| compound | space group | theory | remark | ω_max(Γ) [cm^-1] |
|---|---|---|---|---|
| Ag2Te3 | Immm | PET-OMAD-S (machine-learned potential) | without LO-TO splitting | 152 |
| rhombohedral Ni3PtSc4 | R-3m, #166 | DFT-PBEsol | without LO-TO splitting | 267 |
| rhombohedral Al4Pt2Rh | R-3m, #166 | PET-OMat-S (machine-learned potential) | without LO-TO splitting | 340 |
| tetragonal AlMnV4 | P4/mmm, #123 | PET-OMat-S (machine-learned potential) | without LO-TO splitting | 337 |